DFT results

* interstitial H near the interface of HfO₂/SiO₂ on Si(110), 0.1 Å into the amorphous SiO2 from interface 3, the second interface of SiO2 with HfO2, bonded to 1 O at charge +1, bonded to 2 Hf at charge -1: HSE (remark: one site in one model) total spin magnetization in charge state +1 0.00 μB, length of the shortest bond formed by the H atom, with O, charge state +1 1 angstrom, IAO charge on the hydrogen atom (q = +1) 0.40 e